{"compound": "AuIr₂Zn₃", "space_group": "Cmmm, orthorhombic", "method": "HSE06", "DOS within ~0.4 eV of E_F [states/eV per atom]": 0.165}
{"compound": "rutile O₂V", "system": "substitutional La on the vanadium site (La(V)), 1 out of 8", "method": "LDA", "DOS within ~0.4 eV of E_F [states/eV per atom]": 0.488, "electron spin polarization in an energy window around E_F [%]": 64.12, "net spin magnetization integrated over the cell [Bohr magnetons]": 6.048, "maximum site-projected spin moment [Bohr magnetons]": 1.619}
{"compound": "CNTaW", "space_group": "P6̄m2, hexagonal", "system": "neutral vacancy on the Ta sublattice (V(Ta)), supercell size: 32 atoms", "method": "LDA", "DOS within ~0.4 eV of E_F [states/eV per atom]": 0.242}
{"compound": "Pd2Ge", "space_group": "P31m", "system": "Ag substituting for Ge (site 2 of 2), 1 in 9", "method": "PBEsol", "DOS within ~0.4 eV of E_F [states/eV per atom]": 0.329}
{"compound": "Nb₃Zn", "space_group": "Pm3̄n, cubic", "system": "neutral vacancy on the Zn sublattice (V(Zn)), supercell size: 32 atoms", "method": "r²SCAN+SOC", "DOS within ~0.4 eV of E_F [states/eV per atom]": 1.191}
{"compound": "Pt5AlSn", "space_group": "P4/mmm", "system": "neutral Al-on-Sn antisite, 28-atom cell", "method": "LDA", "DOS within ~0.4 eV of E_F [states/eV per atom]": 0.529}
{"compound": "Fe₂LaSi", "space_group": "R3m, rhombohedral", "system": "neutral vacancy on the Si sublattice (V(Si)), supercell size: 32 atoms", "method": "r2SCAN", "DOS within ~0.4 eV of E_F [states/eV per atom]": 0.721, "electron spin polarization in an energy window around E_F [%]": -28.23, "maximum site-projected spin moment [Bohr magnetons]": 2.551}
{"compound": "AlB2-type B₂Mg", "space_group": "P6/mmm, hexagonal", "system": "substitutional Nb on the Mg site (Nb(Mg)), 1 out of 8", "method": "PBEsol", "DOS within ~0.4 eV of E_F [states/eV per atom]": 0.280}
{"compound": "SrPdSi2Ge", "space_group": "C2", "method": "r2SCAN", "DOS within ~0.4 eV of E_F [states/eV per atom]": 0.313, "ΔE_mix vs. I4mm SrPdSi₃ and I4mm SrPdGe₃ [meV/atom]": 12.06}
{"compound": "BaMgPdZn", "space_group": "R3m, rhombohedral", "system": "substitutional In on the Mg site (In(Mg)), 1 out of 8", "method": "HISS", "DOS within ~0.4 eV of E_F [states/eV per atom]": 0.457}
{"compound": "CuO₄U", "space_group": "P2₁/c, monoclinic", "method": "PBEsol", "DOS within ~0.4 eV of E_F [states/eV per atom]": 0.397}
{"compound": "Al₈Au₄CaSi", "space_group": "P4mm, tetragonal", "system": "substitutional Pt on the Au site (Pt(Au)) (site 4 of 4), 1 out of 8", "method": "AM05", "DOS within ~0.4 eV of E_F [states/eV per atom]": 0.296}